Calculated properties

In at the Mo position in ordered W$_{0.5}$Mo$_{0.5}$O$_{2}$ (C2/m) (substitution level 1/6) was studied in r2SCAN, where its density of states within about 0.4 eV of the Fermi level equals 0.334 states/eV per atom.